Computed values

Experiment gives Ag (phase not stated) a mean surface energy of 1.12 J/m² (at melting point). When 4H-Ag (0001) (space group No. 194) (7.0 Å thick film) is calculated with GGA-PBEsol (remark: doubtful: the k-mesh, or the interpolation on it, may be too coarse), the surface energy is 1.04 J/m². When monoclinic Ni$_{2}$Pt$_{3}$Ru (space group No. 12) is calculated with SevenNet-0 (machine-learned potential), the bulk modulus is 253 GPa. When beta-Sn$_{3}$N$_{4}$ (0001) (8.6 Å thick film) is calculated with GGA-PBEsol (remark: doubtful: the cell's symmetry or starting geometry may have kept it from a lower structure), the electron affinity is 5.74 eV. When the (010) surface of In3NPAs (space group Cm) (6.1 Å film) is calculated with MACE-MPA-0+D3(BJ) (machine-learned potential), the surface energy is 0.80 J/m². When rhombohedral BiSr$_{3}$NaO$_{6}$ (space group No. 167) is calculated with GGA-PBE, the volume is 15.8 Å³ per atom. When monoclinic SrCsBr$_{3}$ (space group No. 8) is calculated with LAK, the energy of formation is -2.41 eV per atom. When a 2D form of monoclinic SnGeBr$_{2}$I$_{2}$ (space group No. 10) (N = 3 layers) is calculated with DFT-LDA, the ionization potential is 6.37 eV. When monoclinic Ta$_{2}$ZrC$_{3}$ (100) (space group No. 11) (16.6 Å thick film) is calculated with GGA-PBEsol, the mean distance to the nearest neighbour is 2.179 Å, the distance between the film's outermost nuclei is 15.36 Å and the shortest distance between two atoms is 2.064 Å. When a neutral Ge vacancy (site 2 of 5) in SnGe7 (space group Amm2) (32-atom cell, Sn-rich) is calculated with GGA-PBEsol, the defect formation energy is 1.61 eV. When trigonal Zn$_{2}$SSe (11$\bar{2}$0) (space group No. 156) (3.9 Å thick film) is calculated with GGA-PBEsol, the electron affinity is 3.19 eV. Experiment gives bulk Si (BC8, Ia-3) a band gap of 0.03 eV (direct). We ran HSE on BC8 Si (110) (hydrogen-terminated film, 14.1 Å thick) and found that its calculated smallest direct gap is 0.411 eV. We ran GGA-PBEsol on monoclinic Al$_{3}$Ga$_{2}$In$_{3}$N$_{8}$ (space group No. 8) and found that its hole mass (harmonic mean over directions) is 0.379 m_e.